DFT results

Formula & Symmetry & System & Theory & Remark & Result \\
\hline
FeB-type HfSi & - & (101) single crystal, transport along [010], fully diffuse surface scattering (p = 0) & r2SCAN + a Boltzmann size-effect model & not checked against measurements; its bulk resistivity comes from a calculation that missed its lab check & line resistivity at 295 K (5 nm CD, aspect ratio 1) 71.0 μΩ·cm; line resistivity at 295 K (10 nm CD, aspect ratio 1) 44.5 μΩ·cm; line resistivity at 295 K (20 nm CD, aspect ratio 1) 30.6 μΩ·cm \\
SiMe3(NMe2) adsorbed on bare Ti(0001) & - & coverage 0.84 per nm², intact & r2SCAN+rVV10 & the slab's magnetism is unchecked; the slab's magnetism is probably much exaggerated; at best metastable, as a reacted form is lower in r2SCAN+rVV10 & deformation energy of the substrate 0.28 eV; adsorbate deformation energy 0.26 eV; E_int between the deformed adsorbate and surface -1.50 eV; E_ads,nl (nonlocal dispersion part of the adsorption energy) -0.53 eV \\
Ge(110):H (1 H per top Ge) & - & etch step (*Ge)(*GeH)2GeH + HCl(g) → (*Ge)(*GeH)GeHCl + *GeH2 (HCl breaking the Ge-Ge chain bond), simulation box with 1.36 nm² in-plane area & RPBE//r2SCAN+rVV10 & r2SCAN+rVV10 missed its lab check on barriers & activation energy from the adsorbed state 1.96 eV; relative TS energy (separated reactants = 0) 1.99 eV; reverse barrier height 1.02 eV; overall Ea (max. rise from any state to a later state) 1.99 eV \\
C2/m β-Ga2O3 with 1.11% H substitution on the O sublattice (6.3×10²⁰ dopants/cm³) & - & ordered array of neutral impurities, 3 nearest-neighbor Ga of which 1 tetrahedral, pure host's r2SCAN lattice, local symmetry Cs, spin-orbit coupling neglected & TASK on r2SCAN geometries & not checked against measurements & calculated bandgap of the undoped material 4.060 eV \\
amorphous Si2N2O with 1.7 NH2, 3.4 OH and 3.4 NH per nm² & - & aniline adsorbed, 1.18 nm² cell, gas at 10 Pa & transition-state theory on rev-vdW-DF2//r2SCAN+rVV10 & not checked against measurements; one patch of a glass that a learned potential made; the slab has a lower form & common logarithm of the fraction of sites occupied by the intact molecule at equilibrium at 250 °C, disregarding reactions -6.7 \\
gaseous SrCp2 & - & name: bis(cyclopentadienyl)strontium & ωB97M-V//ωB97X-D3(BJ) & - & cation relaxation energy (E_relaxed − E_neutral geometry) -0.52 eV \\
dissociative electron ionisation of an isolated MoO2Cl(OH) molecule into MoOCl(OH)⁺, atomic oxygen and 2 outgoing electrons & - & - & CCSD(T)//ωB97X-D3(BJ) & not checked against measurements; some of this molecule's thresholds have a large triples correction & thermochemical threshold Eth(0 K) 14.97 eV \\
Pca2₁ Hf0.5Zr0.5O2 with 12.5% Er on cation sites, compensated by vacancies on 3.12% of O sites & - & zero pressure, one Hf14Zr14Er4O62 SQS & r2SCAN+rVV10 & - & cell volume per cation 34.13 Å3; mean anion polar displacement (fluorite reference) 0.236 angstrom \\
alpha-quartz SiO2 & P3221, #154 & vacancy-vacancy pair (V_O–V_O), charge +1, spin 1/2, about C1 symmetry, nucleus: Si with 4 O at 1.58 to 1.81 Å, part of the defect, 4.85 Å from the atom with the most spin & HSE06 hybrid DFT & this charge is never the stable one & spin density integrated over the atom's Voronoi cell 0.000 electrons \\
the gas-phase dissociative electron attachment e⁻ + IrS → Ir + S⁻ & - & - & r2SCAN-D4//ωB97X-D3(BJ) & not checked against measurements; includes a large, rough spin-orbit shift & thermochemical threshold Eth(0 K) 2.49 eV \\
gas-phase reaction HfCl3(NH2) → HfCl3 + NH2 & - & - & a collision-limit estimate on r2SCAN-D4//PBE0-D3(BJ) & not checked against measurements & log10 of the upper limit to the high-pressure-limit rate constant (s⁻¹) at 200 °C -30.3; log10 of the upper limit to the high-pressure-limit rate constant (s⁻¹) at 300 °C -22.1; log10 of the upper limit to the high-pressure-limit rate constant (s⁻¹) at 400 °C -16.3 \\
Pca2_1 ZrO2 (100) slab in vacuum (4 cation layers) & - & c as the polar axis, uptake of 2 H2O per surface in a 26 Å² cell & r2SCAN+rVV10 & not checked against measurements & mean surface M–(μ_1-H2O) distance 2.35 angstrom; average q_Bader of surface H2O bound to 1 cation 0.01 e \\